DFT results

When the (100) surface of CaMg₂Zn₉ (C2/m, monoclinic) (film 8.5 angstroms in thickness) is calculated with r2SCAN+D4, the D(E) averaged from about 0.2 eV below to about 0.2 eV above EF is 0.339 states/eV per atom.
When the (100) surface of ThCrS₃ (Pnma, orthorhombic) (film 14.2 angstroms in thickness) is calculated with GGA-PBEsol (remark: not the ground state), the D(E) averaged from about 0.2 eV below to about 0.2 eV above EF is 0.394 states/eV per atom, the spin polarization P close to the Fermi level is -24.55 % and the max. atomic spin moment ms is 2.959 Bohr magnetons.
When the (101) surface of Y₃CuZn₂ (P4/mmm, tetragonal) (film 13.2 angstroms in thickness) is calculated with LDA, the D(E) averaged from about 0.2 eV below to about 0.2 eV above EF is 0.996 states/eV per atom.
We ran HSEsol on the (101) surface of Sc₃Zn₂In (P4/mmm, tetragonal) (film 9.5 angstroms in thickness) and found that its D(E) averaged from about 0.2 eV below to about 0.2 eV above EF is 0.616 states/eV per atom.
When an atomically thin sheet of OsO₂Cl₂ (I4/mmm, tetragonal) (N = 2 layers) is calculated with r2SCAN+D3(BJ) (remark: doubtful), the D(E) averaged from about 0.2 eV below to about 0.2 eV above EF is 0.584 states/eV per atom, the spin polarization P close to the Fermi level is -44.81 % and the max. atomic spin moment ms is 0.424 Bohr magnetons.
We ran HSE on the (100) surface of BaPt₂As₂ (I4/mmm, tetragonal) (film 6.7 angstroms in thickness) (remark: doubtful) and found that its D(E) averaged from about 0.2 eV below to about 0.2 eV above EF is 0.361 states/eV per atom.
When the (110) surface of RuIr (I4₁/amd, tetragonal) (film 5.4 angstroms in thickness) is calculated with GGA-PBEsol, the D(E) averaged from about 0.2 eV below to about 0.2 eV above EF is 1.214 states/eV per atom.
When the (010) surface of NbRu3Ni2Al4 (Amm2) (8.4 Å film) is calculated with HISS, the D(E) averaged from about 0.2 eV below to about 0.2 eV above EF is 0.352 states/eV per atom.
When the (010) surface of Pt7Cu5 (C2/m) (12.1 Å film) is calculated with HSEsol, the D(E) averaged from about 0.2 eV below to about 0.2 eV above EF is 0.692 states/eV per atom.
We ran SG4 on the (010) surface of NbNiGe (Pnma, orthorhombic) (film 3.7 angstroms in thickness) and found that its D(E) averaged from about 0.2 eV below to about 0.2 eV above EF is 1.094 states/eV per atom.
When the (001) surface of CrPdAs (Pnma, orthorhombic) (film 11.3 angstroms in thickness) is calculated with GGA-PBEsol, the D(E) averaged from about 0.2 eV below to about 0.2 eV above EF is 0.464 states/eV per atom and the spin polarization P close to the Fermi level is 59.94 %.
When YMn₂PN (Cmcm, orthorhombic) is calculated with r²SCAN, the D(E) averaged from about 0.2 eV below to about 0.2 eV above EF is 0.412 states/eV per atom, the spin polarization P close to the Fermi level is 13.22 % and the max. atomic spin moment ms is 2.441 Bohr magnetons.
We ran r²SCAN on the (110) surface of Ta₂WC₃ (I4/mmm, tetragonal) (film 8.8 angstroms in thickness) and found that its D(E) averaged from about 0.2 eV below to about 0.2 eV above EF is 0.420 states/eV per atom.
When CeZn2Al2 (I4/mmm) is calculated with TASK, the D(E) averaged from about 0.2 eV below to about 0.2 eV above EF is 1.226 states/eV per atom, the spin polarization P close to the Fermi level is 78.79 % and the max. atomic spin moment ms is 0.769 Bohr magnetons.
When the (101̄0) surface of Mg₄IrRh₃ (R3̄m, rhombohedral) (film 3.8 angstroms in thickness) is calculated with HSE, the D(E) averaged from about 0.2 eV below to about 0.2 eV above EF is 0.526 states/eV per atom.
We ran r²SCAN on an atomically thin sheet of ReOF₂ (C2/m, monoclinic) (N = 2 layers) and found that its D(E) averaged from about 0.2 eV below to about 0.2 eV above EF is 0.179 states/eV per atom.
We ran LDA on the (101̄0) surface of BaSr₂Ag₆ (P6/mmm, hexagonal) (film 7.1 angstroms in thickness) and found that its D(E) averaged from about 0.2 eV below to about 0.2 eV above EF is 0.348 states/eV per atom.
When Sc₅Co₄Cu (P4/mmm, tetragonal) is calculated with LDA, the D(E) averaged from about 0.2 eV below to about 0.2 eV above EF is 0.539 states/eV per atom.
We ran LDA on the (100) surface of TiV₅ (Cmmm, orthorhombic) (film 4.3 angstroms in thickness) and found that its D(E) averaged from about 0.2 eV below to about 0.2 eV above EF is 1.207 states/eV per atom.
We ran HSE on a thin (112̄0)-oriented layer of CaCu₂Al (~10 Å thick, outermost Al replaced by Sn) and found that its D(E) averaged from about 0.2 eV below to about 0.2 eV above EF is 0.281 states/eV per atom.
When Mn₄Co₃Ni (P4/mmm, tetragonal) is calculated with HSE, the D(E) averaged from about 0.2 eV below to about 0.2 eV above EF is 0.487 states/eV per atom, the spin polarization P close to the Fermi level is -65.09 % and the max. atomic spin moment ms is 3.707 Bohr magnetons.
We ran TM on WPd₃ (I4/mmm, tetragonal) and found that its D(E) averaged from about 0.2 eV below to about 0.2 eV above EF is 0.662 states/eV per atom and its mean magnitude of the group velocity on the Fermi surface is 3.864 10⁵ m/s.
When the (110) surface of CaYAuSn (F4̄3m, cubic) (film 12.9 angstroms in thickness) is calculated with r2SCAN+SOC, the D(E) averaged from about 0.2 eV below to about 0.2 eV above EF is 0.336 states/eV per atom.
When the (110) surface of Ir5ZnAl4 (P4/mmm) (8.4 Å film) is calculated with GAM, the D(E) averaged from about 0.2 eV below to about 0.2 eV above EF is 0.541 states/eV per atom.